Simulation summary

| Formula | System | Theory | Remark | Adsorption energy prior to reaction (negative values indicate binding) [eV] | Reaction energy from separated reactants to separated products [eV] | Reaction energy from separated reactants to separated products at the most favorable site found [eV] | Reaction energy ΔE from non-interacting reactants to adsorbed products, desorption not included [eV] | Volatile by-product desorption energy [eV] |
|---|---|---|---|---|---|---|---|---|
| β-Si3N4(0001) with NH2 at 6.0 × 10¹⁴ cm⁻² and NH at 6.0 × 10¹⁴ cm⁻² | reaction N-H* + Ge(OEt)4 → N-Ge(OEt)3* + EtOH (first ligand exchange), lateral cell size 1.50 nm² | HSE06-D3(BJ)//r2SCAN+rVV10 | not checked against measurements | -0.89 | -0.62 | -0.70 | -0.91 | 0.30 |